Calculated properties

transition-state theory on rev-vdW-DF2//r2SCAN+rVV10 run on a-SiO2 surface terminated by 4.1 Si-CH3 nm⁻², reaction Ru(tmm)(CO)3 → Ru(tmm)(CO)2* + CO (Ru(tmm)(CO)3 = tricarbonyl(trimethylenemethane)ruthenium), 1.45 nm² cell, gas at 10 Pa (remark: this method missed its lab check on sticking probabilities; may include the release of crowding strain; one patch of a glass that a learned potential made; the saddle may be that of another motion; the slab may have a lower form) finished: log10 of the net rate per site in s⁻¹, ignoring competing reactions (150 °C) = -15.2, log10 of the net rate per site in s⁻¹, ignoring competing reactions (250 °C) = -11.9, log10 of the net rate per site in s⁻¹, ignoring competing reactions (350 °C) = -9.7, log10 of the net rate per site in s⁻¹, ignoring competing reactions (450 °C) = -8.0
PBEsol ΔSCF on r2SCAN+rVV10 geometries run on clean (111) surface of aluminum, F atom (in F5Mo; bonded to Mo) of the adsorbed product of the step MoF6 → MoF5* + F*, coverage 0.91 per nm² (remark: its lab check passed, but had no case like this; the product may have lower forms; a charge-transfer final state, so the main line may lie higher) finished: core-level F 1s binding energy (from the Fermi level, calibrated to one measured line) = 683.33 eV